Simulation summary

Ca<sub>2</sub>BiS(11-20) surface (space group R-3m), t<sub>film</sub> = 6.0 Å; PET-OMat-S (machine-learned potential); surface energy σ: 0.61 J m⁻²
MgAu<sub>2</sub>Bi(110) surface (space group P4/mmm), t<sub>film</sub> = 7.3 Å; DFT (r2SCAN); surface energy σ: 0.57 J m⁻²
NaAgN<sub>2</sub>O<sub>4</sub>(100) surface (space group Fdd2), t<sub>film</sub> = 9.6 Å; DFT (r2SCAN) (remark: doubtful: it includes the strain energy of another functional's geometry); surface energy σ: 0.18 J m⁻²
NiNbO<sub>4</sub>(100) surface (space group C2/m), t<sub>film</sub> = 11.4 Å; MACE-MPA-0 (machine-learned potential); surface energy σ: 1.25 J m⁻²
ScIn<sub>2</sub>N<sub>3</sub>(10-10) surface (space group P-3m1), t<sub>film</sub> = 8.5 Å; DFT (r2SCAN); surface energy σ: 2.74 J m⁻²
BaNiGe(101) surface (space group P4/nmm), t<sub>film</sub> = 11.3 Å; PET-OMat-S (machine-learned potential); surface energy σ: 0.45 J m⁻²
LaAlWO<sub>6</sub>(11-20) surface (space group P312), t<sub>film</sub> = 10.1 Å; DFT-PBEsol; surface energy σ: 1.06 J m⁻²
Nb<sub>2</sub>W<sub>3</sub>Mo<sub>4</sub>(11-20) surface (space group P-3m1), t<sub>film</sub> = 4.5 Å; DFT (r2SCAN); surface energy σ: 2.99 J m⁻²